Formula; Symmetry; System; Functional; Remark; Result; experiment
NiPd2Pt2; #139; -; r2SCAN+SOC; -; "magneto-crystalline anisotropy energy density K_MCA -1.64 MJ/m³; MCA energy -0.73 meV per magnetic atom"; -
Bi3SbTe6; R-3m; F on Te's site, site 3a at 0 0 0; HSE06; further charges may be stable; (1-/1+) CTL below the CBM 0.06 eV; -
o-HfO2; #29; point defect Mn_i, in the growth regime where the defect forms most readily; r2SCAN with HSE06 band edges; further charges may be stable; formation energy (charge +1, Fermi level at VBM) 0.77 eV; -
P4/nmm LaCuOS(001) on R-3 ZnPtF6(11-20); -; -; r2SCAN+rVV10; -; "ideal work of separation (W_sep) 0.88 J/m2; interface dipole barrier -1.86 eV"; -
Ba2Ti6O11N2; #8; -; r2SCAN; -; electron-polaron mass m_pol 13 m0; -
V4MnFe; C2/m; -; r2SCAN+SOC; -; "μ_orb of Mn (spins ∥ [−0.03 0 1]) 0.007 μ_B; μ_orb of Fe (spins ∥ [−0.03 0 1]) 0.037 μ_B; μ_orb of Mn (spins ∥ [1 0 0.56]) 0.009 μ_B; μ_orb of Fe (spins ∥ [1 0 0.56]) 0.037 μ_B"; -
La3Ge6N11; #100; -; r2SCAN; -; polaron mass for holes 4.5 m0; -
Ba2MgIr; #160; -; r2SCAN+rVV10; -; magnetic moment per atom 0.00 μ_B/atom; -
AsTeS2; #1; -; r2SCAN+rVV10 shifted to the HSE06 gap; -; optical absorption coefficient for vertical transitions at a wavelength of 589 nm 15 per μm; -
Ir2PdZn8; #71; -; r2SCAN; -; "EFG tensor eigenvalue Vzz for Ir 15.5 ×10²¹ V/m²; (Vxx − Vyy)/Vzz at the Ir site 0.65; magnitude of e²qQ/h at the Ir site 307 MHz; highest ν_NQR(Ir) 164 MHz"; -
NiS2O6F2; #147; at T = 300 K; r2SCAN+U+rVV10; -; "lattice thermal conductivity along the a axis 4.2 W/mK; b-axis lattice thermal conductivity 4.2 W/mK; phonon thermal conductivity parallel to c 1.1 W/mK"; -
AuPuF6; #2; -; r2SCAN; -; "calculated Eg^dir 0.98 eV; calculated band gap with SOC 0.90 eV"; -
stannite Cu2HgGeS4; I-42m; -; GW (G0W0 from r2SCAN); -; "calculated Eg^dir 0.87 eV; calculated band gap with SOC 0.84 eV; calculated SOC-corrected minimum direct gap 0.84 eV"; Cu2HgGeS4 (high-temperature orthorhombic, Pmn21): band gap = 1.6 eV
Ru2PdPt3; #123; -; r2SCAN+SOC; -; "orbital contribution to the Ru magnetic moment with spins oriented along the c axis 0.067 μ_B; mL(Ru) with spins along the a direction 0.058 μ_B"; -
ThCrB4; #55; -; r2SCAN+SOC; -; MCA energy 0.0042 meV per magnetic atom; -
Cs3Ag2LaF9; P-3m1; -; HSE06; -; "magnitude of the largest Ag magnetic moment within atomic spheres 0.34 μ_B; magnitude of the largest F magnetic moment within atomic spheres 0.18 μ_B"; -
Co2RuIr2; P-3m1; 193Ir Mössbauer spectrum; r2SCAN; -; "electric quadrupole splitting at the iridium nucleus 0.61 mm/s; EFG tensor eigenvalue Vzz for Ir 3.97 ×10²¹ V/m²; (Vxx − Vyy)/Vzz at the Ir site 0.00"; -
Ti3Ir4In; P4/mmm; -; r2SCAN; -; "EFG tensor eigenvalue Vzz for Ir 8.67 ×10²¹ V/m²; (Vxx − Vyy)/Vzz at the Ir site 0.93; magnitude of e²qQ/h at the Ir site 171 MHz; highest ν_NQR(Ir) 97.1 MHz"; -
Na6AgCl8; #225; -; HSE06; -; magnitude of the largest Ag magnetic moment within atomic spheres 0.42 μ_B; -
CeIr4B4; P42/n; 193Ir Mössbauer spectrum; r2SCAN; -; EFG tensor eigenvalue Vzz for Ir -11.9 ×10²¹ V/m²; -
La2AuGaSe5; #36; -; r2SCAN+rVV10; -; "EFG tensor eigenvalue Vzz for Au 38.4 ×10²¹ V/m²; (Vxx − Vyy)/Vzz at the Au site 0.26; magnitude of e²qQ/h at the Au site 508 MHz; highest ν_NQR(Au) 257 MHz"; -
SrRuSbO6; #162; random solid solution; r2SCAN; -; "mean abs. μ_spin in Ru spheres 1.48 μ_B; mean abs. μ_spin in O spheres 0.05 μ_B"; -
La2Cu2O5; #12; -; r2SCAN shifted to the HSE06 gap; -; Abbe no. 7.4; -
Cu2Cr3TiSe8; #166; -; r2SCAN+SOC; -; "magneto-crystalline anisotropy energy density K_MCA 0.052 MJ/m³; MCA energy 0.031 meV per magnetic atom"; -